Calculated properties

crystal  system  theory  remark  log10 of the back-reaction rate constant in s⁻¹ at 250 °C  log10 of the reactive sticking coefficient at 250 °C
bare Ru(0001)  reaction RuO4 → RuO3* + O* at a full inhibitor layer of butylphosphonic acid (bound by BuPO3H2 → PC4H10O3* + ½ H2; 5.7 per nm²), less one molecule per cell,, 1.57 nm² cell, gas at 10 Pa  transition-state theory on r²SCAN+rVV10  not checked against measurements; from a constrained structure, not a true saddle; other bonds change too; the rate leaves out the wait in a deeper state, so may be far too fast; the reference layer relaxed to a lower form; the top may be a constrained point on the way into the layer; with estimated vibrations  -16.1  0.0